DFT results

Task: estimate the vdW-DF2 result for Ti3Mn (Immm).
Answer: electronic DOS in a window of about ±0.2 eV centered on the Fermi energy 1.009 states/eV per atom and average vF 2.587 10⁵ m/s